Task: estimate the LDA result for the (001) surface of GaP (space group P42/mnm) (7.7 Å film).
Answer: E_vac − E_CBM 4.29 eV
Measurements on GaP (cubic, F-43m) find an electron affinity of 4 eV.

Q: What does HISS give for the (001) facet of AlO4W (space group P2_1/c, no. 14) (10.0 Å thick film) (remark: doubtful)?
A: The E_vac − E_CBM is 4.46 eV.

Task: estimate the HISS result for the (11-20) surface of Sr3SSe2 (space group P-3m1) (4.3 Å film).
Answer: E_vac − E_CBM 1.86 eV

Q: What does HSE06 give for the (010) facet of MgPb2Se4Sn (space group C2/m, no. 12) (4.2 Å thick film)?
A: The E_vac − E_CBM is 2.85 eV.

Q: What does HSE06 give for the (010) facet of BiPSr2Zn (space group P2_1/m, no. 11) (6.7 Å thick film)?
A: The E_vac − E_CBM is 2.90 eV.

Q: What does HSE12 give for the (001) facet of BaO3Sn2 (space group Imma, no. 74) (5.1 Å thick film)?
A: The E_vac − E_CBM is 2.51 eV.

Task: estimate the r2SCAN-L result for the (100) facet of MgSSe2Zn2 (space group I-4m2, no. 119) (7.9 Å thick film).
Answer: E_vac − E_CBM 3.51 eV

Q: What does PBEsol give for the (100) facet of ClO3ScSr2 (space group P4/nmm, no. 129) (8.1 Å thick film)?
A: The E_vac − E_CBM is 1.58 eV.

Task: estimate the r2SCAN+rVV10+SOC result for a free-standing 2D crystal of ordered Hf0.8Zr0.2S0.8Se1.2 (space group Cm, no. 8) (2L).
Answer: E_vac − E_CBM 5.13 eV

Task: estimate the LDA result for the (11-20) facet of AsInSeZn (space group R3m, no. 160) (8.3 Å thick film).
Answer: E_vac − E_CBM 4.12 eV

Q: What does vdW-DF3-opt2 give for a free-standing 2D crystal of PtSe6Sn2 (space group R-3, no. 148) (2L)?
A: The E_vac − E_CBM is 4.98 eV.

Task: estimate the HISS result for the (100) facet of barium trisulfide (BaS3) (space group Aea2, no. 41) (3.4 Å thick film).
Answer: E_vac − E_CBM 2.45 eV